DFT results

* O adatoms on the stepped Ir(211) surface, 15.1 O/nm² adlayer (11 per cell), weakest-bound atom in its most stable position, in the presence of the other adatoms: rev-vdW-DF2 vibrational wavenumber of O in the frozen host (lowest of its three modes) 269 cm-1, vibrational wavenumber of O in the frozen host (intermediate mode of three) 463 cm-1, highest of the three vibrational frequencies of O (host atoms fixed) 540 cm-1